DD-PBE0 on r²SCAN geometries predicts that an added Y atom in a-Ta2O5 (+3 charge state, Fermi level at the middle of the gap, averaged over supercells using the most stable site in each) (remark: not checked against measurements; a learned potential made the glass) has an E_sol (ref. free Y atom) of -11.79 eV.
PBEsol on r²SCAN geometries gives iron at an interstitial site in Nb4N3 (I4/mmm, No. 139) (remark: not checked against measurements) a solution energy of Fe relative to bulk Fe of 2.94 eV.
LAK on r²SCAN geometries predicts that an O atom (bonded to 1 In and 2 Ga; 2.73 Å from the defect) at interstitial H (charge -1; as H on metal; nearest metals Ga at 1.6 Å, In at 2.1 Å, Ga at 2.8 Å, Ga at 2.8 Å and Ga at 2.8 Å) in a-InGaO (In:Ga = 1:2) (remark: such values missed their lab check; a learned potential made the glass; usually not the lowest form at this charge) has a NQCC C_Q for ¹⁷O of 2.87 MHz.
HISS predicts that hydrogen at an interstitial site in θ-aluminum(III) oxide (total magnetic moment 0 μB for q = +1 and 1 μB for q = 0) (remark: one charge is never the lowest (negative U)) has a configuration coordinate displacement ΔQ for the +1/0 transition of 1.94 amu^½ Å and a maximum atomic displacement between charge states +1 and 0 of 0.58 Å.
HSE06 ΔSCF on r²SCAN+rVV10 geometries gives a C atom (in C2H6N; bonded to 3 H and N; C-N 1.45 Å) of reacted HfCp(NMe2)3 (split into C9H17HfN2 (on Al and N) and C2H6N (on Al)) on bare AlN(10-10) (coverage 0.59 per nm²) (remark: not checked against measurements; other products may be lower) a ΔBE(C 1s) vs. C bonded to 3 H and 1 N in HfCp(NMe2)3(g) of -0.84 eV.
RPBE on r²SCAN geometries predicts that platinum diffusion by exchange with a vacancy in tungsten hemicarbide (P-31m, No. 162) (occupying the W lattice site, associated with a missing W atom) (remark: the same calculation in r2SCAN missed its lab check) has an activation energy of diffusion at a fixed vacancy concentration of 2.59 eV.
PBEsol ΔSCF on r²SCAN+rVV10 geometries gives an In atom (in CH5InN; bonded to N and C, and to 2 O of the surface) of the adsorbed product of the step O-InMe2* + NH3 → O-InMe(NH2)* + CH4 (earlier: InMe3 binds at O-H and loses Me as CH4) on α-cristobalite SiO2(101) with 4.9 single silanols per nm² (coverage 0.61 per nm²) (remark: not checked against measurements; the product may have lower forms) a XPS chemical shift of In 3d5/2 referenced to In bound to 3 C in gaseous In(CH3)3 of 0.58 eV.
HSE06 ΔSCF on r²SCAN+rVV10 geometries gives a C atom (in C2H5; bonded to 2 H and C, and to O of the surface) of reacted GaEt3 (split into C4H10Ga (on O) and C2H5CuO (with CuO from the slab, with no bond to the surface)) on bare Cu2O(111) (coverage 0.81 per nm²) (remark: its lab check passed, but had no case like this; another termination may be more stable; the surface is metastable, as it has a lower form; includes a rearrangement of the slab; other products may be lower) a C 1s core ionization energy (relative to the vacuum level of the surface with no adsorbate, calibrated using one experimental peak) of 291.00 eV.
r²SCAN+rVV10 predicts that the etch step (*N)2SiF2 + HF(g) + H2O(g) → (*N)SiF3 + *NH + H2O(g) (HF breaking the Si-N back bond, with H2O as the proton's relay; once the site has reacted with 1 HF; the site also has a dative bond to *NH2) on β-Si3N4(0001) with 6.0 NH2 and 6.0 NH per nm² (1.50 nm² cell) (remark: not checked against measurements; a better way to the gas may need less) has an E_des(product) of 0.46 eV.
PBEsol on HSE06 geometries predicts that the aluminum-beryllium pair (Al_{Ga}–Be_{Ga}) in monoclinic gallium sesquioxide (charge +1, spin 1, on the Ga site with 4 O at a mean 1.84 Å and the Ga site with 6 O at a mean 2.00 Å, about C1 symmetry, nucleus: O with 3 Ga at 1.87 to 1.98 Å, 4.65 Å from the atom with the most spin) has a ¹⁷O isotropic hyperfine coupling constant of -15.8 MHz, an anisotropic ¹⁷O hyperfine coupling constant b (A∥ = a + 2b) of -19.1 MHz, an e²qQ/h for ¹⁷O of 1.28 MHz and an atomic spin population (Voronoi partitioning) of 0.239 electrons.
DFT-r2SCAN gives Si migration by the vacancy mechanism in Al (Fm-3m) (on Al's site, paired with a vacancy of Al) a local magnetic moment on Si in the most stable configuration of 0 μ_B, a defect relaxation volume in the ground state of -6.7 Å3 and a minimum Si-Al distance in the ground state of 2.77 Å.
DFT-r2SCAN predicts that amorphous W50Si20N30 with one W atom replaced by Zr (sample mean, one value per site) (remark: not checked against measurements; a learned potential made the glass; some hops differ from the host atom's; sites were chosen for an easy hop of the host's atom) has an impurity–vacancy binding energy with a neighboring V_W (positive values mean attraction) of 0.81 eV.
DD-PBE0 on HSE06 geometries gives Ga on Si's site next to Ga on Si's site in 4H-SiC (P63mc) (4H polytype, charge -1, spin 1/2, on the hexagonal site of Si and the hexagonal site of Si, about Cs symmetry, nucleus: C with 4 Si at 1.87 to 1.89 Å, 2.99 Å from the atom with the most spin, mean of 2 alike) a ¹³C isotropic hyperfine parameter a_iso of 2.30 MHz, an axial component b of the carbon-13 hyperfine tensor (A∥ = a + 2b) of 3.10 MHz and an atomic spin population (Voronoi partitioning) of 0.026 electrons.
TASK gives a near-interface Ge vacancy in SiO2/Si0.75Ge0.25(110) (Si0.75Ge0.25 pseudomorphic to Si) (in the Si0.75Ge0.25, 6.8 Å away from interface 1, site bonded to 1 germanium and 3 silicon atoms) (remark: one site in one model; a nearby site is lower; a lower state of another sort isn't counted; not converged with the cell's size; the same calculation in HSE06 missed its lab check) an effective correlation energy U for defect charge q = 0 of 0.79 eV.
rev-vdW-DF2 gives an ordered monolayer of the sulfonic acid C10H5F17O3S (R-SO3H → RSO3* + H*, R = 1H,1H,2H,2H-perfluorodecyl, H* on a surface anion) on clean h-La2O3(0001) surface (coverage 3.74 molecules nm⁻², 2 per surface cell) (remark: this kind of calculation missed its lab check; such tilts were far too large; includes a rearrangement of the surface) a mean polar angle of the tail axes w.r.t. the surface normal of 23.5 deg.
r²SCAN + harmonic transition-state theory predicts that an O vacancy near the interface of SiO2 on Si(001) (0.1 Å into the Si from interface 1, total charge +1, reaction: Si-H-Si → Si-Si + H on a nearby anion) (remark: one path at one site in one model; more than one step, with one saddle converged; only H's modes are counted; no tunnelling; not checked against measurements) has a forward H/D kinetic isotope effect at 125 °C of 2.8 and a forward H/D kinetic isotope effect at 400 °C of 1.9.
harmonic transition-state theory on r²SCAN+rVV10//rev-vdW-DF2 gives RuCl2(CO)3* dissociation into RuCl2(CO)2* and CO* on Ru(0001) with 7.9 preadsorbed NH per nm² (A = 1.02 nm²) (remark: the same calculation in rev-vdW-DF2 missed its lab check on clean surfaces' barriers; the barrier may be too high, as the path starts above the reactants' lowest state; the layer rearranges into a higher form than its reference, and a lower one may exist; may be too fast, as any rise to the separated fragments isn't counted) a log10(reaction probability per collision from the gas) at 300 °C, site blocking by the layer ignored of 0.0.
PBEsol on HSE06 geometries gives the sulfur-tin pair (S_{O}–Sn_{Hf}) in m-hafnium(IV) oxide (charge +1, spin 1/2, on the O site with 3 Hf at a mean 2.08 Å, about C1 symmetry, nucleus: Hf with 7 O at 2.05 to 2.31 Å and 1 S at 2.88 Å, 2.88 Å from the atom with the most spin) (remark: this charge is never the stable one; the isotropic part lacks core polarization) an isotropic hyperfine coupling constant of ¹⁷⁷Hf of -9.38 MHz and a dipolar ¹⁷⁷Hf hyperfine coupling constant T (A∥ = a_iso + 2T) of 0.27 MHz.
r²SCAN on HSE06 geometries predicts that the oxygen-hydrogen pair (O_{P}–H_{i}) in zinc-blende gallium monophosphide (F-43m, No. 216) (charge +1, spin 1/2, about Cs symmetry, nucleus: P with 4 Ga at 2.35 to 2.36 Å, 5.82 Å from the atom with the most spin, mean of 2 alike) (remark: this charge is never the stable one) has an atomic spin population (Voronoi partitioning) of 0.018 electrons.
PBEsol on HSE06 geometries gives the carbon-carbon pair (C_{O}–C_{O}) in hafnium zirconate (Pc, No. 7) (polar orthorhombic phase, Hf and Zr in alternate (001) planes, charge +1, spin 1/2, on the O site with 2 Hf and 2 Zr at a mean 2.19 Å and the O site with 2 Hf and 2 Zr at a mean 2.19 Å, about C1 symmetry, nucleus: Zr with 5 O at 2.04 to 2.25 Å and 2 C at 2.24 to 2.27 Å, 2.24 Å from the atom with the most spin) (remark: this charge is never the stable one) an atomic spin population (Voronoi partitioning) of 0.140 electrons.
HSE06 on r²SCAN+rVV10 geometries predicts that zinc blende GaN co-doped with 25% Zn and 25% Sn on the cation sites (fully relaxed, single Ga24Zn12Sn12N48 SQS) (remark: this method missed its lab check) has a computed bandgap energy (counting any defect levels) of 1.22 eV.
HSE06 on r²SCAN geometries gives Be dopant on the Si lattice site at the positive (interstitial) Frank partial in elemental silicon (Fd-3m, No. 227) (Burgers vector 1/3⟨111⟩, line along ⟨110⟩, fault plane (111), core structure: 5/7 ring, with every atom fourfold, one defect per 15.4 Å of line) (remark: the same calculation in r2SCAN missed its lab check) a segregation energy from the bulk (charge state -2) to the dislocation core (charge state 0), Fermi level at mid-gap, sign chosen so that positive means attraction of 1.30 eV, a binding energy to the dislocation in charge state 0 (positive = attractive) of 1.93 eV, a binding energy to the dislocation in charge state -1 (positive = attractive) of 0.99 eV and a binding energy to the dislocation in charge state -2 (positive = attractive) of 0.42 eV.
DFT-r2SCAN predicts that beryllium incorporated on the aluminum sublattice in Ni2Al3 (P-3m1, No. 164) (lowest of the nonequivalent sites, elemental-reference or zero-vacancy-energy bounds for the rich limits, equilibrium with other compounds disregarded) (remark: not checked against measurements) has a solution energy of Be under Ni-rich conditions, relative to bulk Be of -0.07 eV and a solution energy of Be under Al-rich conditions, relative to bulk Be of 0.99 eV.
r²SCAN on HSE06 geometries predicts that technetium incorporated on the titanium sublattice in rutile (titanium(IV) oxide) (charge -2, spin 3/2, about Cs symmetry, nucleus: Ti with 6 O at 1.87 to 2.02 Å, 3.56 Å from the atom with the most spin) (remark: this charge is never the stable one) has an atomic spin population (Voronoi partitioning) of 0.150 electrons.
DFT-HSE06 gives a V_O–N pair near the HfO2/GaN(0001) heterointerface (a-HfO2/GaN(0001) Ga-face, interface 1, 0.8 Å into the a-HfO2) (remark: one site in one model) a net spin moment of the cell at charge +3 of 2 μ_B, a minimum bond length at the N atom (N–O bond), charge state +3 of 1.223 Å, an IAO charge on the nitrogen atom (q = +3) of -0.16 e and a Hirshfeld spin population of the most spin-polarized atom, N, charge state +3 of 0.90 μ_B.
LAK on r²SCAN geometries predicts that an O atom (bonded to 1 In and 3 Zn; 2.85 Å from the defect) at an O vacancy holding two H (charge 0; as two H on metals; the missing O was bonded to 4 Zn; nearest metals Zn at 1.7 Å, Zn at 2.0 Å, Zn at 2.1 Å, Zn at 2.6 Å and In at 3.1 Å) in amorphous In-Zn oxide (In:Zn = 1:5) (remark: such values missed their lab check; a learned potential made the glass) has a NQCC C_Q for ¹⁷O of 1.76 MHz.
r²SCAN + T-matrix and Boltzmann transport predicts that fluorine at an interstitial site in alpha-gallium mononitride (charge state +1, free-carrier scattering neglected, directionally averaged) (remark: this method missed its lab check on dopants that give free carriers; the defect's scattering is probably a little low; rough, as an atom is too loosely held to be harmonic; its structure depends on the supercell's size) has a critical defect density n_c for a 10% loss of lattice thermal conductivity (LTC) at 300 K of 5.2e+18 cm^-3 and a critical defect density n_c for a 50% loss of lattice thermal conductivity (LTC) at 300 K of 7.1e+19 cm^-3.
DFT-r2SCAN gives migration of the silver interstitial in Ta4N3 (I4/mmm, No. 139) (vacancy-ordered rock-salt structure) (remark: not checked against measurements; the ideal crystal is unstable in this method) a migration barrier within the (001) plane of 4.19 eV, an upper bound on the migration barrier for three-dimensional diffusion of 4.66 eV and a solution energy at the highest saddle point, relative to bulk Ag of 11.20 eV.
B2GP-PLYP-D3(BJ)//ωB97X-D3(BJ) gives the gas-phase dissociative electron attachment e⁻ + Ru(CO)(tBu-dad) → Ru(CO)⁻ + tBu-dad (tBu-dad: 1,4-di-tert-butyl-1,4-diazabutadiene) (remark: not checked against measurements; a ground state's spin is unsure; spin-contaminated) a thermodynamic threshold energy at 0 K of 2.13 eV.
HSE06 ΔSCF gives a Ga atom (bonded to 1 O at 1.89 Å and 3 N at 1.95 to 1.96 Å; 2.3 Å from the defect's centre; 0.7 Å into the GaN from the interface at the Ga face (0001) of GaN) at interstitial H (charge +1; 2.2 Å into the GaN from the interface at the Ga face (0001) of GaN) in a stack of Al2O3-covered GaN(0001) (remark: atoms' shifts narrowly missed their lab check; one small model of the interface; the glass has partly ordered) a Ga 2p CLS vs. the same atom with the defect absent of 0.40 eV.
r²SCAN with a full core hole predicts that an O atom (neighbours Ga at 1.81 Å (which has 4 O), Zn at 1.89 Å (4 O), Zn at 1.90 Å (4 O)) in a-GaZnO (Ga:Zn = 1:1) (sample 3, generated by quenching, no defect introduced, smeared by 1 eV, energy axis anchored to the peak position measured for ZnO) (remark: such values missed their lab check; a learned potential made the glass) has an oxygen K-edge XAS onset (0.25 Mb cross-section threshold) of 532.22 eV, a center of mass of the O K-edge XAS spectrum between 528 and 548 eV of 538.57 eV, a photon energy of the 1st of 2 absorption maxima at the oxygen K edge of 535.5 eV and an absorption peak position E_peak at the O K edge (peak 2 of 2) of 540.2 eV.
ωB97M-V/C-PCM//B3LYP-D4 gives the reaction of HF with Si(OH)2F–OSiH3 (model compound for SiO2) that cleaves the Si–O linkage in aqueous solution (plus 2 explicit H2O, etchant conc. 1 M, proceeding associatively) (remark: this method missed its lab check; the change with temperature is unreliable) a decadic logarithm of the Eyring–Polanyi rate per bond in s⁻¹ at 80 °C with etchant at 1 mol dm⁻³ of 2.9.